r2SCAN+U run on Ra2MnNbO6 (space group I4/mmm) finished: largest spin moment within a sphere = 3.35 μB
r2SCAN run on Yb2O2S (space group P-3m1) finished: largest spin moment within a sphere = 0.90 μB; vs experimental value: ordered moment = 1.66 μB (for Yb, 1.5 K)